PBE predicts that B2 CoHf (space group Pm$\bar{3}$m) has a net magnetization of 0.46 Bohr magnetons per atom.
BEEF-vdW gives dwornikite (NiSO$_{4}$·H$_{2}$O) (remark: in its own antiferromagnetic order) a net magnetization of 0.00 Bohr magnetons per atom.
PBE0 predicts that CuHgSe$_{2}$O$_{6}$ (space group P2$_{1}$/c) (remark: in its own antiferromagnetic order) has a net magnetization of 0.00 Bohr magnetons per atom.
LDA predicts that CuCaP$_{2}$O$_{7}$ (space group P2$_{1}$/c) (remark: in its own antiferromagnetic order) has a net magnetization of 0.00 Bohr magnetons per atom.
r²SCAN+D3 gives cubic Laves phase Co$_{2}$Nb a net magnetization of 1.10 Bohr magnetons per atom.
HSE06 predicts that Cr2AlC MAX phase (space group P63/mmc) has a net magnetization of 0.14 Bohr magnetons per atom.
LDA gives USi2 (space group I41/amd) (remark: in its own antiferromagnetic order) a net magnetization of 0.00 Bohr magnetons per atom.
optB88-vdW predicts that FeBaSi$_{4}$O$_{10}$ (space group P4/ncc) (remark: in its own antiferromagnetic order) has a net magnetization of 0.00 Bohr magnetons per atom.
BLYP gives CeTl$_{2}$P$_{2}$S$_{7}$ (space group P2$_{1}$/c) (remark: it relaxed far from the starting structure) a net magnetization of 0.08 Bohr magnetons per atom.
B3LYP gives tetragonal V$_{5}$Si$_{3}$ a net magnetization of 0.00 Bohr magnetons per atom.
revTPSS gives Th$_{2}$S$_{3}$ (space group Pnma) a net magnetization of 0.00 Bohr magnetons per atom.
PBE+U predicts that MnCoNiLi$_{3}$O$_{6}$ (space group C2) (remark: in its own antiferromagnetic order) has a net magnetization of 0.00 Bohr magnetons per atom.